Calculated properties

reaction Ru(C6H6)(chd)(g) + 24 N2O(g) → Ru(s) + 12 CO2(g) + 7 H2(g) + 24 N2(g), chd: 1,3-cyclohexadiene by CCSD(T) with measured sublimation enthalpies => reaction enthalpy ΔH at T = 298 K -72.75 eV
4H-SiC (P63mc), interstitial K, in the lowest form on its migration path by HSE06 (remark: depends on the cell's size; not checked against measurements) => minimum principal component of the elastic dipole tensor, charge state +1, Fermi level at the valence band maximum (positive for expansion) 17.5 eV, middle eigenvalue of the elastic dipole tensor, charge state +1, E_F at the valence band maximum (positive for lattice expansion) 17.5 eV, highest principal component of the elastic dipole tensor, P_max (charge state +1, Fermi level at the valence band maximum, positive for expansion of the host) 49.9 eV